According to DFT (r2SCAN), Ir2CoSb (I4/mmm, tetragonal) has a D_calc of 15.82 g/cm3, a decomposition energy (negative if stable) of 201 meV/atom, a cohesive energy of the solid of 5.34 eV per atom and a N(EF) of 0.27 per eV per atom.
According to DFT (r2SCAN), BaCuSeS (Cmce, orthorhombic) has a formation enthalpy of -1.3 eV per atom.